Computed values

Calculations on CsCl-type RuAl, Σ3 (111)[1-10] symmetric tilt GB (strained perpendicular to the boundary plane at 0 K, in-plane lattice constants frozen, 28-site cell, smallest lateral dimension 4.2 Å, interboundary distance 12 Å, ENCUT 450 eV, strain from the clean-bicrystal length) with DFT (r2SCAN) yield a distance between the Al-Ru neighbours that the load stretches most (at 0% strain) of 2.61 Å and a largest void radius at 0% strain (measured to the nearest nucleus) of 2.1 Å.